DFT results

With DFT (PBE), we obtain for trigonal Ba3 Hf2 O9 Sn1 in P3̄m1, no. 164 a mean electron effective mass of 0.71 electron masses. Calculations on tetragonal Cu1 O2 Sn1 in P4mm, no. 99 (pressure: 2 GPa) with PBE+D3(BJ) yield a lattice constant a of 3.849 Å, a density of 6.264 g/cm³ and a mean distance to the nearest neighbour of 2.029 Å. Calculations on Zn6MoWN8 in Pm with DFT (r2SCAN) yield a hole mass (harmonic mean over directions) of 1.404 m_e. With DFT (PBEsol), we obtain for orthorhombic Cr1 Mg2 O8 Se1 in Amm2, no. 38 (lattice fixed to that of Mg₂CrMoO₈) a mean distance to the nearest neighbour of 1.722 Å and a mean distance from the Se site to its 4 nearest neighbours of 1.670 Å.